{"compound": "Ir6YGe3Si", "space_group": "#187", "system": "neutral point defect Ir_i, cell size N_atoms = 33", "method": "LAK", "density of states within about 0.4 eV of the Fermi energy [states/eV per atom]": 0.340}
{"compound": "MgSc2CSb", "space_group": "P2/m", "system": "Si substituting for C, 1 in 6", "method": "vdW-DF-C09", "density of states within about 0.4 eV of the Fermi energy [states/eV per atom]": 0.525}
{"compound": "In2Se", "space_group": "#12", "system": "point defect Pb_In (next to 4 In and 2 Se), on 1 of 16 sublattice sites", "method": "r²SCAN", "density of states within about 0.4 eV of the Fermi energy [states/eV per atom]": 0.218}
{"compound": "ZrMo3S8", "space_group": "P-6m2", "system": "In substituting for Mo (site 2 of 2), 1 in 9", "method": "SOGGA11", "density of states within about 0.4 eV of the Fermi energy [states/eV per atom]": 0.251}
{"compound": "Al3Ag4", "space_group": "#8", "method": "r²SCAN", "density of states within about 0.4 eV of the Fermi energy [states/eV per atom]": 0.271}
{"compound": "Al7Cu", "space_group": "#123", "system": "neutral point defect Cu_Al (site 4 of 4), cell size N_atoms = 32", "method": "PBEsol", "density of states within about 0.4 eV of the Fermi energy [states/eV per atom]": 0.366}
{"compound": "SnY3Te2", "space_group": "#71", "system": "point defect I_Te, 25% I-doped", "method": "r²SCAN+SOC", "density of states within about 0.4 eV of the Fermi energy [states/eV per atom]": 0.433}
{"compound": "Hf2Ti6C5", "space_group": "Cm", "system": "neutral C vacancy (site 1 of 4), 26-atom cell", "method": "r²SCAN+SOC", "density of states within about 0.4 eV of the Fermi energy [states/eV per atom]": 0.575}
{"compound": "W3Nb3Ta", "space_group": "#63", "method": "PBEsol", "remark": "doubtful: it relaxed to a cell whose proportions differ from the given one's by over 8%", "density of states within about 0.4 eV of the Fermi energy [states/eV per atom]": 0.793, "ΔH_mix relative to Ta4W3 (I4/mmm) and Nb4W3 (I4/mmm) [meV per atom]": 1.533}
{"compound": "AgAuRhY", "space_group": "#47", "system": "neutral point defect V_Rh, cell size N_atoms = 32", "method": "r²SCAN", "density of states within about 0.4 eV of the Fermi energy [states/eV per atom]": 0.311}
{"compound": "BiIn2Ni2", "space_group": "#156", "system": "point defect Si_Bi, on 1 of 6 sublattice sites", "method": "r²SCAN+SOC", "density of states within about 0.4 eV of the Fermi energy [states/eV per atom]": 0.442}
{"compound": "TiMo3Se2Te6", "space_group": "P3m1", "method": "TPSS", "density of states within about 0.4 eV of the Fermi energy [states/eV per atom]": 0.331}